Computed values

TiWRh2(110) slab in P4/mmm, 5.9 Å film by rev-vdW-DF2 (remark: doubtful: it includes the strain energy of another functional's geometry) -> surface energy 2.80 J/m2
InAl2BSb4(11-20) slab in R3m, 10.5 Å film by LDA -> surface energy 0.46 J/m2
tetragonal WSi2 in I4/mmm, (110) surface, 4.5 Å film by GGA-PBEsol -> surface energy 2.50 J/m2
BeSnAs2 in R3m, (11-20) surface, 7.9 Å film by GGA-PBE (remark: doubtful: it includes the strain energy of another functional's geometry) -> surface energy 0.62 J/m2
In2GaAs3(11-20) slab in P3m1, 4.3 Å film by MACE-MPA-0 (machine-learned potential) -> surface energy 0.41 J/m2
ordered In0.8Ga0.2As0.4Sb0.6(010) slab in Cm, 6.7 Å film by PBEsol+D3 (remark: doubtful: it includes the strain energy of another functional's geometry) -> surface energy 0.65 J/m2
ScNbSi2(100) slab in Pmn21, 9.2 Å film by GGA-PBE -> surface energy 1.81 J/m2
WZ InP(11-20) slab, 8.4 Å film by MACE-MPA-0+D3(BJ) (machine-learned potential) -> surface energy 0.72 J/m2; vs expt.: InP (F-43m): surface energy = 0.86 J/m² ((110) face, fracture surface energy)
rutile-type CoF2(100) slab, 6.9 Å film by GGA-PBEsol -> surface energy 0.67 J/m2
YAlO3 in R-3c, (11-20) surface, 10.6 Å film by SCAN (remark: doubtful: it includes the strain energy of another functional's geometry) -> surface energy 1.59 J/m2
B2 PdIn(110) slab, 11.5 Å film by MACE-MPA-0 (machine-learned potential) -> surface energy 0.66 J/m2
IrSn2(111) slab in Fm-3m, 14.7 Å film by r²SCAN (remark: doubtful: it includes the strain energy of another functional's geometry) -> surface energy 0.83 J/m2
TaP in P-6m2, (11-20) surface, 9.9 Å film by LDA (remark: doubtful: it includes the strain energy of another functional's geometry) -> surface energy 2.94 J/m2
ZrTiO4 in P21, (001) surface, 15.4 Å film by r²SCAN -> surface energy 2.50 J/m2
PtTe(10-11) slab in R-3m, 10.1 Å film by GGA-PBEsol -> surface energy 0.89 J/m2
B19 TiAu(110) slab in Pmma, 7.3 Å film by GGA-PBE (remark: doubtful: it includes the strain energy of another functional's geometry) -> surface energy 1.47 J/m2
ScTaO4(110) slab in I41md, 9.5 Å film by GGA-PBEsol -> surface energy 1.10 J/m2
FeCoNi(010) slab in Imm2, 3.5 Å film by GGA-PBE (remark: doubtful: it includes the strain energy of another functional's geometry) -> surface energy 2.37 J/m2
MgZnO2 in P3m1, (11-20) surface, 6.6 Å film by rigid-ion Morse (force field) -> surface energy 1.27 J/m2
cubic BN(110) slab, 3.8 Å film by RPBE (remark: doubtful: it includes the strain energy of another functional's geometry) -> surface energy 3.08 J/m2
wurtzite MgTe(11-20) slab in P63mc, 4.6 Å film by GGA-PBE -> surface energy 0.26 J/m2
PtNiGeSi(010) slab in P21/m, 3.5 Å film by MACE-MPA-0 (machine-learned potential) -> surface energy 1.01 J/m2
TaVO5(010) slab in P21/m, 5.6 Å film by PET-OMat-S+D3(BJ) (machine-learned potential) -> surface energy 0.72 J/m2
Ti2HgSn(110) slab in Pmmm, 9.7 Å film by GGA-PBEsol -> surface energy 1.24 J/m2
SnSiO4 in P-421m, (100) surface, 6.7 Å film by GGA-PBEsol -> surface energy 1.07 J/m2
PdNiSi2(001) slab in P21/m, 17.5 Å film by GGA-PBE (remark: doubtful: it includes the strain energy of another functional's geometry) -> surface energy 1.67 J/m2
monoclinic LaTaO4 in P21/c, (001) surface, 3.8 Å film by GGA-PBEsol -> surface energy 0.79 J/m2
MnP-type PdSi(010) slab, 5.2 Å film by r²SCAN (remark: doubtful: it includes the strain energy of another functional's geometry) -> surface energy 1.41 J/m2
PdAu3 in I4/mmm, (100) surface, 8.1 Å film by PET-OMAD-S (machine-learned potential) -> surface energy 1.42 J/m2
zinc-blende HfC(110) slab, 5.4 Å film by GGA-PBE -> surface energy 1.99 J/m2; vs expt.: HfC (phase not stated): mean surface energy = 1.825 J/m² (1773 K, multiphase equilibrium)
HfTiO4 in P21/m, (010) surface, 5.8 Å film by PBEsol+U (remark: doubtful: it includes the strain energy of another functional's geometry) -> surface energy 0.49 J/m2
AgGaSbCl(11-20) slab in R3m, 8.7 Å film by PBE+rVV10L (remark: doubtful: it includes the strain energy of another functional's geometry) -> surface energy 0.30 J/m2